Simulation summary

* Ho5In3Al in P63/mcm, wavelength: 633, thickness: 10: DFT (PBEsol) mean absorption of a small sphere in water from 400 to 700 nm 22.8 μm² per μm³, mean absorption of a small sphere in water from 700 to 1350 nm 4.9 μm² per μm³, mean ε2 of the transitions between bands from 800 to 2500 nm 47.6
* CsCl-type VTc, wavelength: 633, thickness: 10: DFT (PBEsol) mean absorption of a small sphere in water from 400 to 700 nm 6.9 μm² per μm³, mean absorption of a small sphere in water from 700 to 1350 nm 3.6 μm² per μm³, mean ε2 of the transitions between bands from 800 to 2500 nm 69.9
* Sc2SeS in #160: DFT (r2SCAN) mean absorption of a small sphere in water from 400 to 700 nm 28.0 μm² per μm³
* Li2CrTi9N12 in Cmmm, wavelength: 633, thickness: 10: DFT (r2SCAN) mean absorption of a small sphere in water from 400 to 700 nm 13.1 μm² per μm³, mean absorption of a small sphere in water from 700 to 1350 nm 17.1 μm² per μm³, mean ε2 of the transitions between bands from 800 to 2500 nm 10.6
* Ba4InO in #63: DFT (r2SCAN) mean absorption of a small sphere in water from 400 to 700 nm 26.8 μm² per μm³
* SrPd2Al2 in #139, wavelength: 633, thickness: 10: DFT (PBEsol) mean absorption of a small sphere in water from 400 to 700 nm 41.6 μm² per μm³, mean absorption of a small sphere in water from 700 to 1350 nm 3.2 μm² per μm³, mean ε2 of the transitions between bands from 800 to 2500 nm 34.2
* Ga3SiO6 in #148: DFT (r2SCAN) mean absorption of a small sphere in water from 400 to 700 nm 13.0 μm² per μm³
* PrAu3In2 in #194, wavelength: 633, thickness: 10: DFT (PBEsol) mean absorption of a small sphere in water from 400 to 700 nm 14.8 μm² per μm³, mean absorption of a small sphere in water from 700 to 1350 nm 2.7 μm² per μm³, mean ε2 of the transitions between bands from 800 to 2500 nm 55.0